Calculations on the point defect Ag_Zr in ordered Hf₀.₅Zr₀.₅O₂ (P-1, No. 2) (chemically ordered alloy) with G₀W₀@r2SCAN + r2SCAN relaxation energies (remark: less sure for a partly filled d or f shell; the host's gap may be too narrow; not converged with the cell's size; not checked against measurements) yield a (−1/−2) charge transition level above the VBM of 2.11 eV and a (−2/−3) charge transition level above the VBM of 2.96 eV. Calculations on the Cd_Ga–Cd_Ga pair in wurtzite GaN (M_tot = 1 μ_B at q = -1, M_tot = 0 μ_B at q = -2) with HSE06 hybrid DFT (remark: the pair isn't bound at some charges) yield a (−1/−2) charge transition level above the VBM of 1.32 eV and a (−1/−2) charge transition level below the CBM of 1.89 eV. With HSE06 hybrid DFT, we obtain for Ge on Se's site in MgZnSe2 (P-4m2) (an ordered alloy) (remark: a charge may not be stable; the host's gap may be too narrow) a (+2/+1) charge transition level above the VBM of 0.85 eV, a (+2/+1) charge transition level below the CBM of 2.09 eV, a (+1/0) charge transition level above the VBM of 1.03 eV and a (+1/0) charge transition level below the CBM of 1.92 eV. With HSE06 hybrid DFT, we obtain for the Fᵢ–Pt_Si pair in diamond cubic Si (Fd-3m, No. 227) (charge-state-specific ground-state geometry) a (+1/0) charge transition level above the VBM of 0.69 eV, a rate of change with pressure of ET − EV for the (+1/0) level of 26 meV/GPa and a pressure dependence of the (+1/0) level depth below EC, d(EC − ET)/dP of -44 meV/GPa. With HSE06 hybrid DFT, we obtain for the point defect As_O in corundum (Al₂O₃) (M_tot = 0 μ_B at q = +5, M_tot = 1 μ_B at q = +4) (remark: it has rearranged away from the named sites; an unsure charge correction) a (+5/+4) charge transition level above the VBM of 2.20 eV and a (+5/+4) charge transition level below the CBM of 5.92 eV. Calculations on the V_O–Ge_Si pair in alpha-quartz SiO₂ (P3₂21, No. 154) (M_tot = 1 μ_B at q = -1, M_tot = 0 μ_B at q = -2) with HISS (remark: the same atoms are lower as another defect; this method missed its lab check) yield a (−1/−2) charge transition level above the VBM of 8.20 eV and a (−1/−2) charge transition level below the CBM of 0.77 eV. Calculations on the point defect K_Sc in cubic Sc₂O₃ (lattice site of multiplicity 8 and Wyckoff letter a, bonded to 6 O, bond lengths averaging 2.12 Å) with r2SCAN with HSE06 band edges + a polaron self-interaction correction (remark: the host's gap may be too narrow) yield a (−1/−2) charge transition level above the VBM of 1.38 eV and a (−1/−2) charge transition level below the CBM of 4.31 eV. With DD-r2SCAN, we obtain for the P_Si–P_Si pair in beta-Si₃N₄ (net magnetization 1 μB (q = +1), 0 μB (q = 0), metastable geometry for q = 0) (remark: one charge is never the lowest (negative U)) a (+1/0) charge transition level above the VBM of 3.66 eV and a (+1/0) charge transition level below the CBM of 3.30 eV. Calculations on Pt on Si's site in HfSiO4 (I41/amd) with DD-RSH-CAM (remark: spin-orbit coupling matters here, and is left out; less sure for a partly filled d or f shell) yield a (+2/+1) charge transition level above the VBM of 1.57 eV, a (+2/+1) charge transition level below the CBM of 7.32 eV, a (+1/0) charge transition level above the VBM of 2.38 eV, a (+1/0) charge transition level below the CBM of 6.52 eV, a (0/−1) charge transition level above the VBM of 4.05 eV and a (0/−1) charge transition level below the CBM of 4.84 eV. With DD-r2SCAN, we obtain for the point defect Se_O in monoclinic Ga₂O₃ (O site in a shell of 3 Ga, mean radius 1.91 Å, charge states +4 and +3 with net moments of 0 μB and 1 μB respectively, the +4 state being metastable) (remark: it has rearranged away from the named sites; one charge is never the lowest (negative U); an unsure charge correction) a (+4/+3) charge transition level above the VBM of 2.16 eV and a (+4/+3) charge transition level below the CBM of 3.38 eV. Calculations on Cr_W point defect in suspended monolayer 2H-WTe₂ with dielectric-dependent range-separated hybrid r2SCAN (remark: such values missed their lab check) yield a (0/−1) charge transition level above the VBM of 1.34 eV, a (0/−1) charge transition level below the CBM of 0.57 eV and an absolute (0/-1) transition level (vacuum level = 0) of -3.87 eV. Calculations on the Lu_Hf–F_O pair in monoclinic HfO₂ (P2₁/c, No. 14) (charge-state-specific ground-state geometry) with r2SCAN meta-GGA (remark: one charge would lose its carrier to a band; not checked against measurements) yield a (0/−1) charge transition level above the VBM of 4.80 eV, a rate of change with pressure of ET − EV for the (0/-1) level of 19 meV/GPa and a pressure dependence of the (0/-1) level depth below EC, d(EC − ET)/dP of -14 meV/GPa. Calculations on the point defect Mn_B in zinc-blende BAs (M_tot = 3 μ_B at q = +1, M_tot = 4 μ_B at q = 0) with HSE06 hybrid DFT (remark: may be a broken-symmetry spin state) yield a (+1/0) charge transition level above the VBM of 0.04 eV and a (+1/0) charge transition level below the CBM of 1.79 eV. With DD-RSH-CAM, we obtain for B on Sb's site in Al2SbAs (P-4m2) (an ordered alloy) (remark: not converged with the cell's size; spin-orbit coupling matters here, and is left out; may be too deep) a (0/−1) charge transition level above the VBM of 0.09 eV, a (0/−1) charge transition level below the CBM of 1.34 eV, a (−1/−2) charge transition level above the VBM of 0.59 eV and a (−1/−2) charge transition level below the CBM of 0.84 eV. Calculations on the point defect Ni_Zr in baddeleyite (ZrO₂) (net magnetization 2 μB (q = +2), 1 μB (q = +1), metastable geometry for q = +2) with DD-r2SCAN (remark: the same atoms are lower as another defect; the host itself traps this carrier about as well) yield a (+2/+1) charge transition level above the VBM of 0.67 eV and a (+2/+1) charge transition level below the CBM of 5.34 eV. Calculations on an extra Au atom in organosilicate glass (SiCOH) with one methyl group to each Si (mean over cells' lowest sites) with HSE06 on r2SCAN geometries (remark: not checked against measurements; the glass is a bond-switching model) yield a (+2/+1) charge transition level above the VBM of 0.04 eV, a (+1/0) charge transition level above the VBM of 3.16 eV and a (0/−1) charge transition level above the VBM of 3.83 eV. With r2SCAN with HSE06 band edges, we obtain for the point defect Cd_Ga in cubic ordered Ga₀.₂₅Al₀.₇₅P (P-43m, No. 215) (chemically ordered alloy) (remark: a charge may not be stable; this method missed its lab check) a (+1/0) charge transition level above the VBM of 0.15 eV, a (+1/0) charge transition level below the CBM of 2.16 eV, a (0/−1) charge transition level above the VBM of 0.24 eV and a (0/−1) charge transition level below the CBM of 2.07 eV. With HSEsol, we obtain for Al on Mg's site next to a vacancy of Mg in MgO (Fm-3m) (in its lowest form at each charge) (remark: not checked against measurements) a (0/−1) charge transition level above the VBM of 0.68 eV, a rate of change with pressure of ET − EV for the (0/-1) level of 4 meV/GPa and a pressure dependence of the (0/-1) level depth below EC, d(EC − ET)/dP of 60 meV/GPa. With r2SCAN meta-GGA, we obtain for interstitial Mo in a-C:H (36 at.% H) (ground-state site in each structural model, averaged over models) (remark: not checked against measurements; the glass is a bond-switching model; an electronic state is unsure; inside a band) a (+1/0) charge transition level above the VBM of -0.22 eV. With DD-r2SCAN, we obtain for the Si_Zn–Cu_Zn pair in B4 ZnO (charge-state-specific ground-state geometry) (remark: not checked against measurements) a (+2/+1) charge transition level above the VBM of 2.46 eV, a rate of change with pressure of ET − EV for the (+2/+1) level of -7 meV/GPa and a pressure dependence of the (+2/+1) level depth below EC, d(EC − ET)/dP of 22 meV/GPa. Calculations on a vanadium substitutional on Si next to a Ga substitutional on Si in 4H-SiC (P6₃mc, No. 186) (charge-state-specific ground-state geometry) with r2SCAN meta-GGA (remark: not checked against measurements) yield a (0/−1) charge transition level above the VBM of 1.45 eV, a rate of change with pressure of ET − EV for the (0/-1) level of 12 meV/GPa and a pressure dependence of the (0/-1) level depth below EC, d(EC − ET)/dP of -10 meV/GPa. Calculations on the point defect Pt_Ti in rutile (TiO₂) (M_tot = 2 μ_B at q = +2, M_tot = 1 μ_B at q = +1) with HISS (remark: the spin is unsure; depends on the cell's size; the host itself traps this carrier about as well; this method missed its lab check) yield a (+2/+1) charge transition level above the VBM of 0.94 eV and a (+2/+1) charge transition level below the CBM of 3.22 eV. Calculations on the point defect Zn_C in cubic diamond (C) (M_tot = 3 μ_B at q = +1, M_tot = 2 μ_B at q = 0) with HSE06 hybrid DFT (remark: the spin is unsure) yield a (+1/0) charge transition level above the VBM of 0.96 eV and a (+1/0) charge transition level below the CBM of 4.33 eV. Calculations on the Hᵢ–Zn_Sn pair in rutile SnO₂ (P4₂/mnm, No. 136) (charge-state-specific ground-state geometry) with DD-r2SCAN (remark: not checked against measurements) yield a (0/−1) charge transition level above the VBM of 1.65 eV, a rate of change with pressure of ET − EV for the (0/-1) level of -4 meV/GPa and a pressure dependence of the (0/-1) level depth below EC, d(EC − ET)/dP of 58 meV/GPa.